When a Zn atom (bonded to 4 O; 2.68 Å from the defect) at interstitial H (charge +1; as a hydroxyl; nearest metals Zn at 2.5 Å, Zn at 2.5 Å, In at 2.7 Å, Zn at 2.7 Å and In at 3.0 Å) in amorphous In-Ga-Zn oxide (In:Ga:Zn = 2:1:3) is calculated with r²SCAN (remark: such values missed their lab check; a learned potential made the glass), the ⁶⁷Zn quadrupolar coupling constant C_Q is -13.6 MHz and the quadrupole asymmetry parameter η is 0.72.

We ran ωB97M-V/SMD//B3LYP-D4 on the third transition state in the aqueous cleavage of the Si-N bond of Si(NH2)3-NHSiH3 (a cluster model of silicon nitride) by HF2⁻ with NH4⁺ (3 further explicit waters, etchant at 1 mol/L, its parts already together, associative path; at this point: H transfer) and found that its WBI(Si–N_leaving) is 0.40, its IAO charge on the central Si atom is 1.77 e and its intrinsic atomic orbital (IAO) charge of the departing nitrogen is -0.96 e.

We ran HSE06 on the In vacancy (VIn) in zinc-blende InP [F-43m] (charge -2, spin 1/2, about C3v symmetry, nucleus: In with 4 P at 2.53 to 2.60 Å, 6.37 Å from the atom with the most spin, mean of 3 alike) and found that its N↑ − N↓ in the atom's Voronoi cell is 0.005 electrons, its N_s↑ − N_s↓ in the atom's PAW sphere is 0.001 electrons and its p-projected spin magnetization within the atom's PAW sphere is 0.005 electrons.

We ran r2SCAN-D4/SMD//B3LYP-D4 on the aqueous cleavage of the Si-Si bond of Si(SiH3)(CH3)(OH)-SiH3 (a cluster model of silicon with carbon) by HF2⁻ (3 further explicit waters, etchant at 1 mol/L, associative path) (remark: this method missed its lab check) and found that its G_rel of the product complex (25 °C, reference: infinitely separated reactants) is -93.7 kJ mol⁻¹.

When gaseous AlEt is calculated with PBE0-D3(BJ), the Al-C bond length (central atom to ligand) is 1.998 Å, the intrinsic atomic orbital charge on the central Al is 0.43 e and the Bader charge of the central Al atom is 0.80 e.

When a Ga atom (with a share of the trapped electrons; neighbours O at 1.87, 1.87 and 1.97 Å; nearest metal Zn at 2.55 Å; 1.53 Å from the defect) at an O vacancy (charge 0; the missing O was bonded to 1 In, 1 Ga and 1 Zn; nearest metals Ga at 1.5 Å, Zn at 1.6 Å, In at 2.2 Å, Zn at 3.3 Å and Zn at 3.4 Å) in amorphous mixed oxide of indium, gallium and zinc in the atomic proportions 2:1:2 is calculated with LAK ΔSCF on r2SCAN geometries (remark: not checked against measurements; a learned potential made the glass), the gallium 2p core-level binding energy minus its mean value in the film without defects is -0.42 eV.

We ran r²SCAN on B on the Ga site (BGa) in corundum-type Ga2O3 (remark: this charge state isn't settled) and found that its m_loc(B), q = +3, PAW-sphere projection is -0.01 μ_B.

We ran GGA-PBEsol on the band of the symmetric C-H stretch of CH2 bonded to C and N (the lower in wavenumber of 2 such; one mode per cell) at the reacting site after the step O-H* + Hf(NEtMe)4 → O-Hf(NEtMe)3* + HNEtMe on (OH + H)/Si(100)-(2×1) with one pair on every dimer and all pairs oriented alike along the row (A_cell = 1.2 nm²) (remark: not checked against measurements; the product may have lower forms; rough, from few k-points) and found that its per-cell infrared absorption intensity summed over x and y in the surface plane is 59 km/mol.

We ran r2SCAN+rVV10 on SiH2(NHtBu)2 adsorbed on fluorinated monoclinic ZrO2(-111), with 18.0 F per nm² (molecularly adsorbed at 0.75 per nm²) (remark: the surface is metastable, as it has a lower form; a bond of the surface opens) and found that its surface deformation energy is 0.34 eV, its adsorbate preparation energy is 0.32 eV, its adsorbate-surface interaction energy E_int at the adsorbed geometry is -1.75 eV and its change in nonlocal dispersion energy on adsorption is -0.64 eV.

When AuIn2 [Fm-3m] (at the r2SCAN equilibrium geometry) is calculated with r²SCAN, the ρ₀ × λ, isotropic constant electron mean free path is 11.1 ×10⁻¹⁶ Ω m².

We ran r²SCAN on a Ga atom (bonded to 4 O; 3.84 Å from the defect) at an O vacancy holding one H (charge -1; as H on metal; the missing O was bonded to 2 In, 1 Ga and 1 Zn; nearest metals In at 1.5 Å, In at 1.8 Å, In at 2.6 Å, In at 2.8 Å and Ga at 3.4 Å) in amorphous mixed oxide of indium, gallium and zinc in the atomic proportions 2:3:1 (remark: not checked against measurements; a learned potential made the glass; metals trap two of the electrons, and in HSE06 such forms are almost never as stable as charge +1; without the cell's charged background, about 0.2 eV higher per unit of positive charge; with the core hole its sign may differ) and found that its Ga 1s XPS binding energy shift (initial-state approximation) referenced to the mean of all Ga sites in the defect-free film is 0.15 eV and its defect-induced initial-state shift in the Ga 1s binding energy of the same atom is 0.17 eV.

When Ti2C [Fd-3m] is calculated with r2SCAN+rVV10//rev-vdW-DF2 (remark: not checked against measurements), the E_form is -0.77 eV per atom.

When interstitial H in CuAu-I ordered InGaAs2 [P-4m2] (an ordered alloy, in the lowest form on its migration path) is calculated with r²SCAN (remark: a rival form or path lies close; not checked against measurements), the P_min (q = +1, E_F at VBM), lowest principal value of the elastic dipole tensor P_ij (P > 0 for expansion) is 3.2 eV, the intermediate principal double-force moment of the defect (elastic dipole, positive = expansive), charge +1, Fermi level at the top of the valence band is 5.1 eV and the maximum eigenvalue of the elastic dipole tensor P_ij for q = +1 and E_F = E_VBM (positive = expansive) is 9.3 eV.

When the reaction O-Mg(C5H5)* + NH3 → O-Mg(NH2)* + CpH (co-reactant's ligand exchange; following O-H* + MgCp2 → O-Mg(C5H5)* + CpH; the grafted Mg is bonded to one O and one OH of the surface) on α-cristobalite SiO2(101) with 4.9 single silanols per nm² (1.63 nm² cell) is calculated with r2SCAN+rVV10 (remark: not checked against measurements; other bonds change too), the net reaction energy including product desorption, from separated reactants to separated products is -0.59 eV, the reaction energy to the adsorbed product state, referenced to the separated reactants, before desorption is -1.19 eV and the energy of desorption of the gaseous product is 0.61 eV.

When a Ga atom (bonded to 4 O; 3.41 Å from the defect) at interstitial H (charge +1; as a hydroxyl; nearest metals Ga at 2.4 Å, Zn at 2.5 Å, Ga at 2.7 Å, Ga at 3.4 Å and Zn at 3.5 Å) in low-density a-InGaZnO4 model with ρ = 5.24 g·cm⁻³ is calculated with r²SCAN (remark: not checked against measurements; a learned potential made the glass; without the cell's charged background, about 0.2 eV higher per unit of positive charge; with the core hole its sign may differ), the Ga 1s XPS binding energy shift (initial-state approximation) referenced to the mean of all Ga sites in the defect-free film is 0.19 eV and the defect-induced initial-state shift in the Ga 1s binding energy of the same atom is 0.20 eV.

We ran r2SCAN+rVV10 on Mg-doped polar orthorhombic ZrO2 (Pca2₁) with Mg on 3.12% of cation sites and charge-compensating vacancies on 1.56% of O sites (one Zr31MgO63 quasi-random supercell as a single-domain (001) film, equibiaxial strain of 0%, Voigt axes set with 1 on the long axis and 3 on the polarization vector counted from the fluorite structure) (remark: not checked against measurements) and found that its second-order elastic constant C11 is 357 GPa, its second-order elastic constant C22 is 375 GPa, its second-order elastic constant C33 is 374 GPa, its second-order elastic constant C23 is 124 GPa, its second-order elastic constant C13 is 107 GPa and its second-order elastic constant C12 is 139 GPa.